First-principles data

* TlAgF2 (space group Pnma): HSE06 hybrid DFT calculated energy gap 2.94 eV
* CuTaO3 (space group R-3): r2SCAN meta-GGA magnetization M 0.00 μB/atom
* Ag2CuPO4 (space group P1), start: r²SCAN: G0W0@r2SCAN lowest direct Eg^QP (G0W0 from r2SCAN) 2.17 eV, smallest vertical gap minus band gap by single-shot GW on r2SCAN orbitals 0.63 eV
* IrCu2Zn5 (space group P4/mmm), (112) face, slab: large: RPBE Ead of H using RPBE -0.39 eV, Ead of S using RPBE -1.02 eV, DFT-RPBE ΔΔE_ads(H − S) 0.63 eV
* ordered Hg0.25Zn0.75Te (space group Pmn21): r2SCAN+rVV10 average volume per atom 29.6 A^3/atom
* Sr3MgAu5 (space group Pmmn): r2SCAN meta-GGA average volume per atom 26.4 A^3/atom
* Nb4WSi3 (space group I4/mcm): r2SCAN meta-GGA formation energy -0.63 eV/atom
* HfNbN2 (space group R-3m): GGA-PBEsol average volume per atom 10.9 A^3/atom